Simulation summary

RPBE//r2SCAN+rVV10 run on a-Al2O3 with an areal fluorine density of 7.2×10¹⁴ cm⁻², reaction Al* + 3 F* + Si(CH3)3(OCH3)(g) → Al vacancy + AlF2(OCH3)(g) + SiF(CH3)3(g) at a top Al atom (originally bonded to 2 O and 2 F), 1.11 nm² cell (remark: r2SCAN+rVV10 missed its lab check on which materials etch; one patch of a glass that a learned potential made; the surface is metastable, as it has a lower form) finished: overall reaction energy per atom removed = 1.65 eV
rev-vdW-DF2//r2SCAN+rVV10 run on β-ZrF4(100), reaction Zr* + 4 F* + 4 HCOOH(g) → Zr vacancy + Zr(HCOO)4(g) + 4 HF(g) at a top Zr atom (originally bonded to 6 F), 1.54 nm² cell (remark: r2SCAN+rVV10 missed its lab check on which materials etch) finished: overall reaction energy per atom removed = 3.60 eV
ωB97M-V//r2SCAN+rVV10 run on a-HfO2 with an areal fluorine density of 6.7×10¹⁴ cm⁻², reaction Hf* + 4 F* + 3 Hhfac(g) → Hf vacancy + HfF(hfac)3(g) + 3 HF(g) at a top Hf atom (originally bonded to 5 F and 1 O), 1.19 nm² cell (remark: r2SCAN+rVV10 missed its lab check on which materials etch; one patch of a glass that a learned potential made; the surface is metastable, as it has a lower form) finished: overall reaction energy per atom removed = 3.73 eV
ωB97M-V//r2SCAN+rVV10 run on bulk ZrF4 (C2/c), etch reaction ZrF4(s) + 3 C2H6(g) → ZrF(C2H5)3(g) + 3 HF(g) (remark: only r2SCAN+rVV10 has a lab check's verdict) finished: overall reaction energy per atom removed = 10.14 eV
r2SCAN+rVV10 run on bulk AlF3 (R-3c), etch reaction AlF3(s) + 3 H(Me2amd)(g) → Al(Me2amd)3(g) + 3 HF(g) (Me2amd = N,N'-dimethylacetamidinate) finished: overall reaction energy per atom removed = 4.37 eV
rev-vdW-DF2//r2SCAN+rVV10 run on fluorinated monoclinic HfO2(-111) surface at a F coverage of 18.3 nm⁻², reaction Hf* + 4 F* + 3 SiCl4(g) → Hf vacancy + HfFCl3(g) + 3 SiFCl3(g) at a top Hf atom (originally bonded to already come out onto the surface, 6.3 Å from its site, and has 6 F), in a rebuilt form of the surface, 1.31 nm² cell (remark: r2SCAN+rVV10 missed its lab check on which materials etch; the surface has many rebuilt forms, and lower ones may exist; the surface is metastable, as it has a lower form) finished: overall reaction energy per atom removed = 1.44 eV
r2SCAN+rVV10 run on GaF3(01-12) with one added GaF3 unit, reaction Ga* + 3 F* + 2 Hhfac(g) → GaF(hfac)2(g) + 2 HF(g) at the added Ga atom (originally bonded to 6 F), 2.01 nm² cell (remark: this method missed its lab check on which materials etch) finished: overall reaction energy per atom removed = 1.92 eV
HSE06-D3(BJ)//r2SCAN+rVV10 run on fluorinated bixbyite In2O3(111) with 3.4 F/nm², reaction In* + 3 F* + 3 C2H6(g) → In vacancy + In(C2H5)3(g) + 3 HF(g) at a top In atom (originally bonded to 3 O and 3 F), 1.78 nm² cell (remark: r2SCAN+rVV10 missed its lab check on which materials etch) finished: overall reaction energy per atom removed = 8.71 eV